We ran r2SCAN meta-GGA on trigonal MoReS$_3$Se in P3m1 (under biaxial strain of +3% in the (0001) plane, other dimensions fixed) and found that its density of electronic states g(E) within roughly 0.2 eV on either side of the Fermi level is 0.579 states/eV per atom.
We ran DFT (PBE) on monoclinic ordered Hf$_{0.5}$Ti$_{0.5}$ in C2 and found that its V/N is 20.0 Å^3/atom.
When SnTiMoSe6 in Cm (on the lattice of SnTiMoS6) is calculated with LAK (remark: doubtful), the density of electronic states g(E) within roughly 0.2 eV on either side of the Fermi level is 0.398 states/eV per atom.
We ran DFT (PBEsol) on cubic ZrNb$_2$ in Fd$\bar{3}$m (lattice parameters set to ZrV$_2$ values) and found that its density of electronic states g(E) within roughly 0.2 eV on either side of the Fermi level is 1.244 states/eV per atom.